Computed values

Q: What does MACE-MPA-0 (machine-learned potential) give for a gold dopant on a nickel site (site 3 of 3) in Co3Ni5 (Cmmm) (site fraction 1/20)?
A: The substitution energy is 0.89 eV.

Task: estimate the r2SCAN meta-GGA result for a strontium dopant on an indium site (site 2 of 2) in bixbyite indium sesquioxide (site fraction 1/16).
Answer: substitution energy 0.23 eV

Q: What does HSE06 hybrid DFT give for an arsenic dopant on a germanium site in Ni5SnGe (P4/mmm) (site fraction 1/4)?
A: The substitution energy is -0.49 eV.

Task: estimate the MACE-MPA-0 (machine-learned potential) result for a copper dopant on a zinc site (site 1 of 2) in Mg3CdZn2O6 (Pmm2) (site fraction 1/8).
Answer: substitution energy 2.22 eV

Task: estimate the DFT (PBEsol) result for a thallium dopant on an indium site in La2Ir4InGa3 (P-4m2) (site fraction 1/4).
Answer: substitution energy 0.91 eV

Q: What does PET-OMAD-S (machine-learned potential) give for a nitrogen dopant on a carbon site (site 3 of 4) in TaSi3C4 (P3m1) (site fraction 1/16)?
A: The substitution energy is -1.17 eV.

Q: What does r2SCAN+SOC give for In substituting for Si in ZrNi2Si2 (I4/mmm) (1 in 10) (remark: doubtful: it includes the strain energy of another functional's geometry)?
A: The substitution energy is 2.40 eV.

Task: estimate the r2SCAN+rVV10 result for Zn substituting for Al (site 3 of 4) in Al2PAs (R3) (1 in 16).
Answer: substitution energy 1.11 eV

Task: estimate the DFT (PBEsol) result for a carbon dopant on a phosphorus site (site 3 of 5) in Mo8P5 (Pm) (site fraction 1/10).
Answer: substitution energy 2.07 eV

Task: estimate the BLYP result for a silver dopant on a lead site (site 5 of 6) in Pb6S2Se3Te (Pm) (site fraction 1/12) (remark: doubtful: it includes the strain energy of another functional's geometry).
Answer: substitution energy 1.74 eV

Task: estimate the DFT-LDA result for Si substituting for Sb in In2Ga2As3Sb (Fmm2) (1 in 4) (remark: doubtful: it includes the strain energy of another functional's geometry).
Answer: substitution energy 0.94 eV

Task: estimate the DFT (PBEsol) result for a phosphorus dopant on an oxygen site (site 2 of 2) in behoite (BeH2O2) (site fraction 1/16).
Answer: substitution energy 6.90 eV

Task: estimate the PET-MAD-S 1.6 (machine-learned potential) result for a copper dopant on a zinc site (site 2 of 3) in Ba2Au3Zn4Sn (C222) (site fraction 1/12).
Answer: substitution energy 0.61 eV

Q: What does r2SCAN meta-GGA give for an arsenic dopant on a selenium site in Ga2SSeTe (Cc) (site fraction 1/6)?
A: The substitution energy is 1.76 eV.

Task: estimate the MACE-MPA-0 (machine-learned potential) result for Ni substituting for Au in CaLaAuZn (F-43m) (1 in 8).
Answer: substitution energy 1.49 eV

Task: estimate the r2SCAN+D3(BJ) result for Se substituting for S (site 1 of 4) in ZrTaMo2S8 (P-6m2) (1 in 32).
Answer: substitution energy 0.58 eV

Q: What does PET-MAD-S 1.6 (machine-learned potential) give for Ta substituting for Y in YAuO (P4/nmm) (1 in 8)?
A: The substitution energy is 3.45 eV.

Task: estimate the DFT (PBEsol) result for a titanium dopant on an indium site in TiAl3-type Pd3In (I4/mmm) (site fraction 1/8).
Answer: substitution energy -0.53 eV

Q: What does DFT (PBEsol) give for Ga substituting for Co in Co2HfSi2 (I4/mmm) (1 in 10)?
A: The substitution energy is 1.91 eV.

Q: What does SevenNet-l3i5 (machine-learned potential) give for an arsenic dopant on a tellurium site in Pb7S6Te (R-3m) (site fraction 1/4)?
A: The substitution energy is 0.71 eV.

Q: What does HSE06 hybrid DFT give for an arsenic dopant on a sulfur site (site 2 of 5) in Pb8S5Se3 (Pm) (site fraction 1/10) (remark: doubtful: it includes the strain energy of another functional's geometry)?
A: The substitution energy is 1.79 eV.

Q: What does r2SCAN meta-GGA give for a platinum dopant on a tungsten site in WB (tungsten monoboride) (C2/c) (site fraction 1/14)?
A: The substitution energy is 2.00 eV.

Task: estimate the DFT (PBEsol) result for Li substituting for Au in AuInSn (P63mc) (1 in 8).
Answer: substitution energy -0.11 eV

Q: What does BEEF-vdW give for a copper dopant on a platinum site (4-fold site) in Ca2TiPt3Si4 (C222) (site fraction 1/9) (remark: doubtful: it includes the strain energy of another functional's geometry)?
A: The substitution energy is 1.54 eV.

Task: estimate the r2SCAN meta-GGA result for a carbon dopant on a phosphorus site (next to 2 Pd and 2 Si) in PdSi2P3 (Imm2) (site fraction 1/15).
Answer: substitution energy 1.79 eV

Q: What does optB88-vdW give for a niobium dopant on a tantalum site in CrB-type tantalum monoboride (site fraction 1/14) (remark: doubtful: it includes the strain energy of another functional's geometry)?
A: The substitution energy is 0.14 eV.

Q: What does HSE06 hybrid DFT give for a silicon dopant on a boron site in CsB3H3 (Fm-3m) (site fraction 1/24) (remark: doubtful: it includes the strain energy of another functional's geometry)?
A: The substitution energy is 3.87 eV.

Task: estimate the PET-OMAD-S (machine-learned potential) result for an antimony dopant on a selenium site (site 1 of 2) in Cd2HgSeTe2 (P3m1) (site fraction 1/6).
Answer: substitution energy 1.67 eV

Task: estimate the r2SCAN meta-GGA result for a sodium dopant on a strontium site in SrCa2Pt9 (R-3m) (site fraction 1/4) (remark: doubtful).
Answer: substitution energy 2.12 eV

Task: estimate the DFT-LDA result for La substituting for Y (site 1 of 3) in Y3Sc2In2N7 (R3m) (1 in 9) (remark: doubtful: it includes the strain energy of another functional's geometry).
Answer: substitution energy 1.85 eV

Q: What does r2SCAN+SOC give for B substituting for C in HfRu3C (Pm-3m) (1 in 8)?
A: The substitution energy is -0.83 eV.

Task: estimate the DFT (PBEsol) result for an antimony dopant on an arsenic site (site 1 of 2) in Ga3NPAs (Cm) (site fraction 1/6).
Answer: substitution energy 0.99 eV